Crystal & System & Functional & Remark & log10 of the reverse rate constant in s⁻¹ at 300 °C, per site at unit coverages \\
\hline
the reaction MoH((CH3)3CN)2Cl* → Mo((CH3)3CN)2Cl* + H* on Mo(110) & - & harmonic transition-state theory on optB88-vdW//rev-vdW-DF2 & the same calculation in rev-vdW-DF2 missed its lab check on barriers & 10.9 \\
step H$_2$* + O* → OH* + H* on Ru(0001) with a preadsorbed O coverage of 11.8 nm⁻² & periodic surface cell of 1.02 square nanometres & harmonic transition-state theory on optB88-vdW//rev-vdW-DF2 & the same calculation in rev-vdW-DF2 missed its lab check on clean surfaces' barriers & 0.8 \\
CHCHC* → CHC* + CH* on Si-terminated tetragonal MoSi$_2$(112) & - & harmonic transition-state theory on optB88-vdW//rev-vdW-DF2 & the same calculation in rev-vdW-DF2 missed its lab check on barriers; the surface itself rearranges; a much lower path may exist & -7.0 \\
dissociation of SiH$_2$Cl$_2$* into SiH$_2$Cl* and Cl* on the Si-terminated C54 TiSi$_2$(111) surface precovered with 17.6 Ti atoms/nm² & periodic surface cell of 1.36 square nanometres & harmonic transition-state theory on optB88-vdW//rev-vdW-DF2 & the same calculation in rev-vdW-DF2 missed its lab check on clean surfaces' barriers; the program warned about an electronic state; an adsorbed state may be short-lived; no saddle, as the path falls straight to the products; may be too fast, as any rise to the separated fragments isn't counted; a reactant or product has no intact minimum; further bonds break past the saddle & -22.9 \\